Simulation summary

Crystal  Space group  System  Theory  Result
SnIr$_{2}$Sc$_{3}$(110) slab  P4/mmm  slab thickness = 8.8 Å  PET-OMat-S (machine-learned potential)  γ$_{surf}$ 1.2 J m⁻²
ScCaSb(100) slab  I4/mmm  slab thickness = 6.7 Å  r²SCAN  theoretical E$_{gap}$ 0.0 eV